Calculated properties

formula & space group & functional & axial thermal expansivity (1/a)(da/dT) at 300 K [ppm/°C] & thermal expansion coefficient along the b axis at 300 K [ppm/°C] & linear thermal expansion coefficient along the c axis at 300 K [ppm/°C] & expt. \\
\hline
Al$_{2}$SbAs & I$\bar{4}$2d, no. 122 & r²SCAN+rVV10 & 4.7 & 4.7 & 4.2 & - \\
rhombohedral Bi & R-3m & r²SCAN+rVV10 & 7.8 & 7.8 & 22.0 & linear thermal expansion coefficient 11.7 10⁻⁶/K (in the basal plane, 300 K), linear thermal expansion coefficient 16.2 10⁻⁶/K (along c, 293 to 513 K) \\